At the r2SCAN meta-GGA level, ZrPdZn (space group No. 194) shows an electric field gradient Vzz at Zr of 8.30 ×10²¹ V/m², a (Vxx − Vyy)/Vzz at the Zr site of 0.00, an absolute value of eQV_zz/h at the zirconium nucleus of 35.3 MHz, a position of the highest-frequency peak in the zirconium NQR spectrum of 10.6 MHz, an electric field gradient Vzz at Pd of 9.56 ×10²¹ V/m² and a (Vxx − Vyy)/Vzz at the Pd site of 0.00.
At the r2SCAN meta-GGA level, WRh2Pt4 (space group C2/m) shows a ⟨V_Bader⟩(W) of 12.6 Å^3, a ⟨V_Bader⟩(Rh) of 13.8 Å^3 and a ⟨V_Bader⟩(Pt) of 15.9 Å^3.
At the r2SCAN meta-GGA level, RhPt3Cu2 (space group P4/mmm) shows a Rh spin moment magnitude (with SOC) of 1.04 μB and a total spin magnetization with SOC of 1.76 μB per formula unit.
According to r²SCAN+rVV10, NaPuH2Br8 (space group No. 2) has a centre of gravity of the occupied Br 4p states with respect to the top of the valence band of -1.31 eV.